DFT results

formula  case  theory  remark  result
dissociation of adsorbed SiF3I into adsorbed SiF3 and I on the Co/Si-terminated CoSi2(110) surface  -  harmonic transition-state theory on RPBE//rev-vdW-DF2  -  log10(k_rev/s⁻¹) at 300 °C, per site at unit coverages 0.2; log10 of the reaction probability per gas-surface collision at 300 °C -9.4
a shorted capacitor of polar (Pca21) Hf0.5Zr0.5O2 (001) between Ti-ended TiN(111) electrodes  8 cation planes thick, ordered alloy, rock-salt TiN strained to fit the film, abrupt single-domain model, polarization counted from cubic fluorite, with Y in place of all the outermost cations and 1/2 O removed for each outermost cation at its top interface, polarized away from the top interface, planes counted from the interface that the polarization points away from  r2SCAN+rVV10  not checked against measurements; the film became distorted at an interface  out-of-plane polar cation–anion displacement in cation layer 2 0.34 Å; out-of-plane polar cation–anion displacement in cation layer 3 0.22 Å; out-of-plane polar cation–anion displacement in cation layer 4 0.22 Å; out-of-plane polar cation–anion displacement in cation layer 5 0.22 Å; out-of-plane polar cation–anion displacement in cation layer 6 0.22 Å; out-of-plane polar cation–anion displacement in cation layer 7 0.14 Å